{"formula": "RbTlS", "sg": "Pnma, orthorhombic", "xc": "r2SCAN+rVV10", "electron density of states mass [m_e]": 1.6, "effective density of conduction states at 300 K [per cm³]": 5e+19, "distance to the next conduction band [eV]": 0.00, "hole mass [m_e]": 2.0, "hole density of states mass [m_e]": 4.3, "effective density of valence states at 300 K [per cm³]": 2.2e+20}
{"formula": "C4H8Cl4N3O2P3", "sg": "Cc", "xc": "r2SCAN+rVV10", "electron density of states mass [m_e]": 11, "effective density of conduction states at 300 K [per cm³]": 9.2e+20, "distance to the next conduction band [eV]": 0.00, "hole mass [m_e]": 6.8, "hole density of states mass [m_e]": 9.5, "effective density of valence states at 300 K [per cm³]": 7.3e+20}
{"formula": "Ba8AuSb5", "sg": "I-4, tetragonal", "xc": "r2SCAN+rVV10", "electron density of states mass [m_e]": 6.4, "effective density of conduction states at 300 K [per cm³]": 4.1e+20, "distance to the next conduction band [eV]": 0.04, "hole mass [m_e]": 1.3, "hole density of states mass [m_e]": 3.1, "effective density of valence states at 300 K [per cm³]": 1.3e+20}
{"formula": "Cs2CePmS4", "sg": "P2/m, monoclinic", "xc": "r2SCAN+rVV10", "electron density of states mass [m_e]": 0.74, "effective density of conduction states at 300 K [per cm³]": 1.6e+19, "distance to the next conduction band of its spin [eV]": 0.01, "distance to the conduction bottom of the other spin [eV]": 0.05, "hole density of states mass [m_e]": 14, "effective density of valence states at 300 K [per cm³]": 1.2e+21}
{"formula": "Rb2TlTaO4", "sg": "I-4, tetragonal", "xc": "r2SCAN", "electron density of states mass [m_e]": 1.7, "effective density of conduction states at 300 K [per cm³]": 5.4e+19, "distance to the next conduction band [eV]": 2.08, "hole mass [m_e]": 7.2, "hole density of states mass [m_e]": 15, "effective density of valence states at 300 K [per cm³]": 1.4e+21}
{"formula": "C26H38N6S2", "sg": "P-1, triclinic", "xc": "r2SCAN+rVV10", "electron density of states mass [m_e]": 4.5, "effective density of conduction states at 300 K [per cm³]": 2.4e+20, "distance to the next conduction band [eV]": 0.08, "hole density of states mass [m_e]": 17, "effective density of valence states at 300 K [per cm³]": 1.8e+21, "distance to the next valence band [eV]": 0.07}
{"formula": "AuCl3", "sg": "P2_1/c, monoclinic", "xc": "r2SCAN+rVV10", "electron density of states mass [m_e]": 4.8, "effective density of conduction states at 300 K [per cm³]": 2.6e+20, "distance to the next conduction band [eV]": 0.00, "hole mass [m_e]": 3.4, "hole density of states mass [m_e]": 7.7, "effective density of valence states at 300 K [per cm³]": 5.4e+20}
{"formula": "BaMnPuO6", "sg": "P-31c, trigonal", "xc": "r2SCAN", "electron density of states mass [m_e]": 13, "effective density of conduction states at 300 K [per cm³]": 1.1e+21, "distance to the next conduction band of its spin [eV]": 0.00, "distance to the conduction bottom of the other spin [eV]": 0.63, "hole mass [m_e]": 13, "hole density of states mass [m_e]": 12}
{"formula": "BiSiTe3", "sg": "P-31m, trigonal", "xc": "r2SCAN+rVV10", "electron density of states mass [m_e]": 0.43, "effective density of conduction states at 300 K [per cm³]": 7e+18, "distance to the next conduction band [eV]": 0.56, "hole mass [m_e]": 0.63, "hole density of states mass [m_e]": 0.97, "effective density of valence states at 300 K [per cm³]": 2.4e+19}
{"formula": "Cu6NbVTe8", "sg": "P-42m, tetragonal", "xc": "r2SCAN+rVV10", "electron density of states mass [m_e]": 2.1, "effective density of conduction states at 300 K [per cm³]": 7.5e+19, "distance to the next conduction band [eV]": 0.06, "hole mass [m_e]": 0.56, "hole density of states mass [m_e]": 1.0, "effective density of valence states at 300 K [per cm³]": 2.6e+19}
{"formula": "HfFeIrAl", "sg": "F-43m, cubic", "xc": "r2SCAN", "electron density of states mass [m_e]": 4.2, "effective density of conduction states at 300 K [per cm³]": 2.1e+20, "distance to the next conduction band [eV]": 0.00, "hole mass [m_e]": 0.34, "hole density of states mass [m_e]": 0.82, "effective density of valence states at 300 K [per cm³]": 1.9e+19}
{"formula": "C28H28CoN2O12", "sg": "P-1", "xc": "r2SCAN+rVV10", "electron density of states mass [m_e]": 6.8, "effective density of conduction states at 300 K [per cm³]": 4.5e+20, "distance to the next conduction band of its spin [eV]": 0.06, "distance to the conduction bottom of the other spin [eV]": 0.00, "hole density of states mass [m_e]": 13, "effective density of valence states at 300 K [per cm³]": 1.1e+21}